First-principles data

| Crystal | Symmetry | System | Method | Remark | Result |
|---|---|---|---|---|---|
| Ru7Al3 | No. 12 | external pressure of 4 GPa | DFT (PBEsol) | - | near-Fermi-level density of states (DOS, window half-width ≈ 0.2 eV) 0.761 states/eV per atom |
| Li2CaZrAs4 | No. 99 | (110) in-plane biaxial strain of +0.75% | DFT (PBEsol) | - | near-Fermi-level density of states (DOS, window half-width ≈ 0.2 eV) 0.335 states/eV per atom; energy relative to the unstrained structure 0.768 meV per atom; average in-plane stress (σxx + σyy)/2 (tensile > 0) 0.939 GPa |
| Y2Sb2Te3 | No. 166 | - | rVV10 | - | near-Fermi-level density of states (DOS, window half-width ≈ 0.2 eV) 1.089 states/eV per atom; G_Hill 6.23 GPa; E_VRH 17.11 GPa; elastic modulus C11 39.48 GPa; elastic modulus C12 22.47 GPa; elastic modulus C13 9.13 GPa |
| LaPdSi2 | No. 63 | - | SG4 | - | near-Fermi-level density of states (DOS, window half-width ≈ 0.2 eV) 0.413 states/eV per atom |
| Np | No. 229 | - | DFT (r2SCAN) | - | near-Fermi-level density of states (DOS, window half-width ≈ 0.2 eV) 3.284 states/eV per atom; Fermi velocity averaged over the Fermi surface 2.951 10⁵ m/s |
| AlRu7 | No. 225 | - | DFT (r2SCAN) | - | near-Fermi-level density of states (DOS, window half-width ≈ 0.2 eV) 1.122 states/eV per atom |
| ordered In0.5Ga0.5P0.5Sb0.5 | No. 156 | - | r2SCAN+SOC | - | near-Fermi-level density of states (DOS, window half-width ≈ 0.2 eV) 0.101 states/eV per atom |
| Dy2CuGa | No. 123 | uniaxial strain ∥ [001]: -0.75% | LDA+U | not the ground state | near-Fermi-level density of states (DOS, window half-width ≈ 0.2 eV) 0.864 states/eV per atom; Fermi velocity averaged over the Fermi surface 2.680 10⁵ m/s; spin polarization near the Fermi level 13.94 %; maximum atom-resolved spin moment 5.022 μB |
| Hf2VS2Se4 | No. 164 | uniaxial strain ∥ [0001]: -0.8% | v2-sregTM | - | near-Fermi-level density of states (DOS, window half-width ≈ 0.2 eV) 0.246 states/eV per atom; spin polarization near the Fermi level 78.60 %; maximum atom-resolved spin moment 1.282 μB |
| OsMn2Al3 | No. 123 | - | WC | - | near-Fermi-level density of states (DOS, window half-width ≈ 0.2 eV) 0.820 states/eV per atom; spin polarization near the Fermi level -66.57 %; maximum atom-resolved spin moment 2.051 μB |
| Mn2FePtPd2 | No. 99 | uniaxial strain ∥ [110]: -1.5% | LDA (VWN) | not the ground state | near-Fermi-level density of states (DOS, window half-width ≈ 0.2 eV) 0.678 states/eV per atom; spin polarization near the Fermi level -53.06 %; maximum atom-resolved spin moment 3.838 μB |
| Zr5Te4 | No. 87 | (001) in-plane biaxial strain of -0.8% | OFR2 | - | near-Fermi-level density of states (DOS, window half-width ≈ 0.2 eV) 0.603 states/eV per atom |
| SrCrF6 | No. 166 | - | DFT (LDA) | - | near-Fermi-level density of states (DOS, window half-width ≈ 0.2 eV) 0.881 states/eV per atom; spin polarization near the Fermi level 100 %; maximum atom-resolved spin moment 1.862 μB; G_Hill 38.90 GPa; E_VRH 102.9 GPa; elastic modulus C11 158.0 GPa |
| Nb5Mo4Fe | P4/mmm | - | MS-PBEl | - | near-Fermi-level density of states (DOS, window half-width ≈ 0.2 eV) 0.660 states/eV per atom; spin polarization near the Fermi level 8.34 %; maximum atom-resolved spin moment 1.472 μB |
| Cu2SnTe3 | No. 44 | (010) plane strained biaxially by +1.5%, remaining dimensions unchanged | DFT (r2SCAN) | - | near-Fermi-level density of states (DOS, window half-width ≈ 0.2 eV) 0.111 states/eV per atom; energy relative to the unstrained structure 4.714 meV per atom; average in-plane stress (σxx + σyy)/2 (tensile > 0) 1.684 GPa |
| Co2B3 | P63/mmc | on the lattice of Ru2B3 | TASK | - | near-Fermi-level density of states (DOS, window half-width ≈ 0.2 eV) 0.699 states/eV per atom |